{"compound": "fluorinated w-ZnO(10-10), 11.9 F nm⁻²", "system": "surface Zn atom (bonded to 2 O and F, and to I of the adsorbate; 1.1 Å below the adsorbate-free surface's top heavy atom) beside reacted SiH2I2 (split into FH2ISi (with F from the slab, with no bond to the surface) and I (on Zn)), coverage 0.75 per nm²", "method": "PBEsol ΔSCF on r2SCAN+rVV10 geometries", "remark": "its lab check passed, but had no case like this; the surface is metastable, as it has a lower form; other products may be lower", "Zn 2p3/2 core-level shift with respect to the substrate line [eV]": 0.26}